Calculations on a (010)-oriented surface of Sc₇Rh₂Se₂ (scandium rhodium selenide) in Imm2, #44 (film 7.0 angstroms in thickness) with HSE06 yield a work function of 3.6 eV.

With AM05, we obtain for the (100) intermetallic MgAuZn₂ surface in I-4m2, #119 (film 10.1 angstroms in thickness) a work function of 3.7 eV.

Calculations on the (100) InGa₂N₂As surface in Imm2, #44 (film 6.9 angstroms in thickness) with r2SCAN+SOC (remark: doubtful) yield a work function of 4.5 eV.

Calculations on the (110) B2 LuCd surface (film 12.8 angstroms in thickness) with r²SCAN yield a work function of 3.9 eV.

With r²SCAN, we obtain for the (0001) intermetallic ZrZn₃ surface in P6₃/mmc, #194 (film 6.5 angstroms in thickness) a work function of 4.1 eV.

Calculations on the (10-10) surface of SrPt2Ge in P63/mmc (7.5 Å film) with HSE06 yield a work function of 3.5 eV.

Calculations on the (100) intermetallic Ti₂NbZn surface in I4/mmm, #139 (film 3.9 angstroms in thickness) with HSE06 yield a work function of 3.7 eV.

With LDA, we obtain for a (0001)-oriented surface of Co₂Si₃ (cobalt silicide) in P-3m1, #164 (film 9.3 angstroms in thickness) (remark: doubtful: a missing or small moment may come from starting with too little spin, or none) a work function of 4.8 eV.

Calculations on the (001) surface of NiBi2O6 in P42/mnm (14.7 Å film) with PBEsol yield a work function of 5.3 eV.

With r2SCAN+rVV10, we obtain for the (10-10) intermetallic MgNi₂In surface in P6₃/mmc, #194 (film 11.1 angstroms in thickness) a work function of 4.6 eV.

With HSE06, we obtain for a (010) film of La5FeAg2 (about 12 Å thick (on the ordered crystal's own axes), with Ce for the outermost La) a work function of 3.1 eV.

Calculations on the (110) intermetallic Ni₂AgAl₃ surface in P4/mmm, #123 (film 6.1 angstroms in thickness) with r2SCAN+rVV10 yield a work function of 4.7 eV.

Calculations on a (10-10) film of Mg3Sc3Pd2Au (about 12 Å thick (on the ordered crystal's own axes), with In for the outermost Mg) with HSE06 yield a work function of 3.7 eV.

Calculations on the (110) intermetallic Mg₃Y₄Ru₂ surface in P2/m, #10 (film 6.8 angstroms in thickness) with PBEsol yield a work function of 3.0 eV.

Calculations on a (10-11) film of Fe3SnGe (about 8 Å thick (on the ordered crystal's own axes), with Co for the outermost Fe) with HSE06 (remark: doubtful) yield a work function of 4.7 eV.

With r²SCAN, we obtain for the (100) surface of Sc3Mo4 in I4/mmm (4.8 Å film) a work function of 3.4 eV.

With HSE06, we obtain for the (11-20) ZrInSeS surface in R3m, #160 (film 3.6 angstroms in thickness) a work function of 4.3 eV.

With HSE06, we obtain for a film with its surfaces parallel to the (100) planes of intermetallic WRh₂Co (film thickness ca. 8 Å, {0001} surface in the underlying hexagonal setting, Ir substitution at the outermost Co positions) (remark: doubtful) a work function of 5.4 eV.

Calculations on a (001)-oriented surface of Ti₃V₂N₄ (titanium vanadium nitride) in C2/m, #12 (film 6.2 angstroms in thickness) with BEEF-vdW yield a work function of 4.0 eV.

Calculations on a (010)-oriented surface of Sn₅BiSe₆ (tin bismuth selenide) in C2/m, #12 (film 6.2 angstroms in thickness) with vdW-DF-C09 (remark: doubtful) yield a work function of 4.2 eV.

With vdW-DF-cx, we obtain for the (010) Hf₃Pt₂PdZnIn₂ surface in Amm2, #38 (film 12.9 angstroms in thickness) a work function of 4.0 eV.

With r²SCAN, we obtain for the (110) intermetallic Ba₂SrMg surface in P4mm, #99 (film 9.0 angstroms in thickness) a work function of 2.4 eV.

Calculations on the (101) intermetallic TaNb₄Ga₃ surface in I4/mcm, #140 (film 11.3 angstroms in thickness) with HSE06 yield a work function of 4.1 eV.

With r2SCAN-L, we obtain for the (100) surface of CaRh2Ge2 in I4/mmm (8.2 Å film) a work function of 4.1 eV.

Calculations on the (100) surface of Ti6CoCu in I4/mmm (8.4 Å film) with PBEsol yield a work function of 4.0 eV.

With r2SCAN+SOC, we obtain for the (110) intermetallic RhPt₂Zn₃ surface in P4/mmm, #123 (film 10.7 angstroms in thickness) a work function of 5.0 eV.

With HSE06, we obtain for a (100)-oriented surface of Fe₂Co₅Ge (iron cobalt germanide) in Pbam, #55 (film 12.2 angstroms in thickness) (remark: doubtful) a work function of 4.0 eV.

With r²SCAN, we obtain for the (11-20) HfTi₂C₂N surface in P3m1, #156 (film 4.7 angstroms in thickness) a work function of 3.7 eV.

Calculations on the (110) Rb₂TcBr₂I₄ surface in C2/m, #12 (film 12.3 angstroms in thickness) with r²SCAN yield a work function of 5.4 eV.

With PBEsol, we obtain for a film with its surfaces parallel to the (110) planes of intermetallic Mg₈La (around 14 Å thick, {100} surface in the parent cubic setting, substitutional Ca on the outermost Mg sites) a work function of 3.1 eV.

With PBEsol, we obtain for a (100)-oriented surface of YTe₂ (yttrium telluride) in P4/nmm, #129 (film 19.7 angstroms in thickness) a work function of 5.0 eV.

With r²SCAN, we obtain for the (100) surface of PtPd2Ag6 in C2/m (8.4 Å film) a work function of 4.3 eV.